am-Al<sub>2</sub>O<sub>3</sub> with a surface OH concentration of 7.2 per nm², C atom (bonded to 2 H, O and C) of intact adsorbed EtOH, at a coverage of 0.90/nm²; PBEsol ΔSCF on r2SCAN+rVV10 geometries (remark: not checked against measurements; one small patch, and a learned potential made the glass; the surface is metastable, as it has a lower form); core-level C 1s binding-energy shift (relative to C bonded to 2 H, O and C in gaseous EtOH) 0.19 eV
monoclinic ZrO<sub>2</sub>(-111) hydroxylated to 4.5 bridged OH groups/nm², C atom (in CH3O3S; bonded to 3 H and S) of the adsorbed product of the step OH* + MeSO3H → O3SMe* + H2O, at a coverage of 0.75/nm²; HSE06 ΔSCF on r2SCAN+rVV10 geometries (remark: not checked against measurements; the product may have lower forms); chemical shift ΔE<sub>b</sub> of the C 1s core level relative to C with 3 H and one S as bonded neighbours in an isolated CH3SO3H molecule -1.03 eV
am-HfO<sub>2</sub> with a surface OH concentration of 6.7 per nm², C atom (bonded to 3 H and C; one of 3 alike) of intact adsorbed tBuCOOH, at a coverage of 0.84/nm²; HSE06 ΔSCF on r2SCAN+rVV10 geometries (remark: not checked against measurements; one small patch, and a learned potential made the glass; at best metastable, as a reacted form is lower); core-level C 1s binding-energy shift (relative to C bonded to 3 H and C in gaseous tBuCOOH) -1.02 eV
clean RuAl(110) surface, C atom (bonded to 2 H, N and C; one of 2 alike) of intact adsorbed HNEt2, at a coverage of 1.00/nm²; PBEsol ΔSCF on r2SCAN+rVV10 geometries (remark: not checked against measurements; the hole is probably overscreened in this small cell); core-level C 1s binding-energy shift (relative to C bonded to 2 H, N and C in gaseous HNEt2, after adding the adsorbate-free surface's work function) -0.31 eV
bare W(110) slab, C atom (in C6H5CoO; bonded to H, 2 C and Co; one of 5 alike) of reacted CoCp(CO)2 (split into C6H5CoO (on W) and CO (on W)), at a coverage of 0.88/nm²; PBEsol ΔSCF on r2SCAN+rVV10 geometries (remark: not checked against measurements; other products may be lower); core-level C 1s binding-energy shift (relative to C bonded to H, 2 C and Co in gaseous CoCp(CO)2, after adding the adsorbate-free surface's work function) -1.46 eV
O(2×2)/Ru(0001) surface with hcp-site O at 1/4 ML coverage, C atom (bonded to H and 2 C, and to Ru of the surface; C-C 1.42 to 1.51 Å, C-surface Ru 2.17 Å) of intact adsorbed thiophene, at a coverage of 0.99/nm²; r2SCAN ΔSCF on r2SCAN+rVV10 geometries (remark: not checked against measurements; partly dissociated, with a bond stretched by over 18%; a bond of the surface opens); core-level C 1s binding-energy shift (relative to C bonded to H and 2 C in gaseous thiophene, after adding the adsorbate-free surface's work function) -1.40 eV; initial-state part of the C 1s shift (relative to C bonded to H and 2 C in gaseous thiophene, after adding the adsorbate-free surface's work function) 1.56 eV; final-state (screening) part of the C 1s shift (relative to C bonded to H and 2 C in gaseous thiophene, after adding the adsorbate-free surface's work function) -2.96 eV
am-SiO<sub>2</sub> with a surface OH concentration of 4.1 per nm², C atom (bonded to H, C and N; one of 2 alike) of intact adsorbed 1,3-dimethylimidazol-2-ylidene, at a coverage of 0.69/nm²; PBEsol ΔSCF on r2SCAN+rVV10 geometries (remark: not checked against measurements; one small patch, and a learned potential made the glass; the surface is metastable, as it has a lower form; at best metastable, as a reacted form is lower); core-level C 1s binding-energy shift (relative to C bonded to H, C and N in gaseous IMe) 1.14 eV
bare Ir(111) slab, C atom (bonded to O and S, and to Ir of the surface) of intact adsorbed COS, at a coverage of 0.98/nm²; r2SCAN ΔSCF on r2SCAN+rVV10 geometries (remark: not checked against measurements; at best metastable, as a reacted form is lower); C 1s core-electron binding energy shift (ΔCEBE) from the C with bonded neighbours O and S in COS vapour, once the pre-adsorption work function is added to the surface value -3.41 eV; initial-state part of the C 1s shift (relative to C bonded to O and S in gaseous COS, after adding the adsorbate-free surface's work function) 0.65 eV; final-state (screening) part of the C 1s shift (relative to C bonded to O and S in gaseous COS, after adding the adsorbate-free surface's work function) -4.06 eV